First-principles data

* reaction AlH(acac)* → AlH* + acac* on Al-terminated θ-CuAl2(001), acac: acetylacetonate: rev-vdW-DF2 (remark: this method missed its lab check; the surface itself rearranges) activation energy (Ea) relative to the adsorbed reactant state 0.82 eV